With PET-MAD-S 1.6 (machine-learned potential), we obtain for In2AlP2Sb (Imm2) an average volume per atom of 27 Å³ per atom.